DFT results

bare C54-TiSi2(001), surface Ti atom (bonded to 2 H and 8 Si; level with the adsorbate-free surface's top heavy atom) beside intact adsorbed H2, coverage 0.64 per nm² by RPBE ΔSCF on r2SCAN+rVV10 geometries (remark: its lab check passed, but had no case like this; the thin slab distorts; the surface is metastable, as it has a lower form; its calibration, in a metal, may not carry over) => Ti 2p3/2 binding energy (referenced to the Fermi level, calibrated to one measured line) 453.74 eV
bare TiN (100) substrate, surface Ti atom (bonded to 5 N, and to O of the adsorbate; 0.1 Å above the adsorbate-free surface's top heavy atom; one of 2 alike) beside intact adsorbed O2, areal coverage of 0.86 per square nanometer by PBEsol ΔSCF on r2SCAN+rVV10 geometries (remark: its lab check passed, but had no case like this; its calibration, in a metal, may not carry over) => Ti 2p3/2 binding energy (referenced to the Fermi level, calibrated to one measured line) 455.20 eV
TiN(111)/monoclinic HfO2(001)/TiN(111) capacitor, Ti atom (bonded to 6 N at 2.09 to 2.19 Å; 2.3 Å into the electrode from the electrode's outer plane) in a stack by LAK ΔSCF on r2SCAN geometries (remark: atoms' shifts narrowly missed their lab check; one small model of the interface) => Ti 2p3/2 binding energy relative to the Fermi level, calibrated to one measured line 455.08 eV, Ti 2p core-level shift relative to the mean binding energy inside the electrode 0.00 eV
fluorinated anatase TiO2(101), with 5.2 terminal F and 5.2 bridging F per nm², surface Ti atom (bonded to 5 O and F; 2.8 Å below the surface's top heavy atom; one of 6 alike) by r2SCAN ΔSCF on r2SCAN+rVV10 geometries (remark: its lab check passed, but had no case like this; its calibration, in a metal, may not carry over; functionals disagree widely; less sure for a transition metal in a compound) => binding energy E_b of the titanium 2p3/2 level with respect to the vacuum level on a scale anchored to one measured peak 465.37 eV
a-HfO2 functionalized with OH at 6.7 groups/nm², Ti atom (bonded to 4 Cl, and to O of the surface) of intact adsorbed TiCl4, areal coverage of 0.84 per square nanometer by PBEsol ΔSCF on r2SCAN+rVV10 geometries (remark: its lab check passed, but had no case like this; one small patch, and a learned potential made the glass; its calibration, in a metal, may not carry over; a bond of the surface opens; less sure for a transition metal in a compound) => Ti 2p3/2 core-level binding energy (CLBE, from the surface's pre-adsorption vacuum level, aligned to one measured peak) 461.64 eV
clean Ir(111), Ti atom (in Cl2Ti; bonded to 2 Cl, and to 4 Ir of the surface) of the adsorbed product of the step TiCl3* → TiCl2* + Cl* (earlier: TiCl4 dissociates at its bond to Cl), areal coverage of 0.98 per square nanometer by r2SCAN ΔSCF on r2SCAN+rVV10 geometries (remark: its lab check passed, but had no case like this; its calibration, in a metal, may not carry over; the product may have lower forms; less sure for a transition metal in a compound) => Ti 2p3/2 binding energy (referenced to the Fermi level, calibrated to one measured line) 454.76 eV
hydroxylated tetragonal SrTiO3(001), SrO-ended, with 3.3 OH that bridge two Sr and 3.3 lattice OH per nm², surface Ti atom (bonded to 6 O; 3.5 Å below the surface's top heavy atom; one of 4 alike) by r2SCAN ΔSCF on r2SCAN+rVV10 geometries (remark: its lab check passed, but had no case like this; the real surface's full reconstruction is left out; the surface is metastable, as it has a lower form; its calibration, in a metal, may not carry over; less sure for a transition metal in a compound) => binding energy E_b of the titanium 2p3/2 level with respect to the vacuum level on a scale anchored to one measured peak 460.21 eV
monoclinic ZrO2(010) between TiN(001) electrodes with 5.5 more O per nm², Ti atom (bonded to 3 O at 1.89 to 2.07 Å and 4 N at 2.16 to 2.41 Å; 0.7 Å outside the electrode's outer plane) in a stack by r2SCAN ΔSCF (remark: atoms' shifts narrowly missed their lab check; one small model of the interface) => Ti 2p3/2 binding energy relative to the Fermi level, calibrated to one measured line 456.55 eV, Ti 2p core-level shift relative to the mean binding energy inside the electrode 1.51 eV